Calculations on a N interstitial (N_i) in YWN3 (P2_1/m) (μi fixed by the host's decomposition phases) with r2SCAN with HSE06 band edges (remark: further charges may be stable) yield a formation energy with Fermi level at valence band top (charge -3) of 9.13 eV.
With r2SCAN+rVV10, we obtain for the (100) surface of Hg4Te3Se (Pmn21) (ending in Hg2TeSe over Hg2Te2 and, on the other side, ending in Hg2Te2 over Hg2TeSe) a mean surface energy of 0.23 J/m² and a mean tensile surface stress averaged over directions of 0.2 N/m.
Calculations on GdCu2O4 (C2/c) with r2SCAN yield an energy above hull of 0.0 meV/atom, a cohesive energy of 5.17 eV/atom and a density of 7.43 g/cm³.
With r2SCAN with HSE06 band edges, we obtain for a Tl-on-Hg antisite defect (Tl_Hg) in TlHgGaF6 (P312) a zero phonon line (hole capture at charge 0) of 2.01 eV, a relaxation energy (hole capture at charge 0) of 1.58 eV, a mean phonon energy (hole capture at charge 0) of 34 meV, a lower bound on the Huang Rhys factor (hole capture at charge 0) of 46.5 and a classical barrier to nonradiative capture (hole capture at charge 0) of 0.03 eV.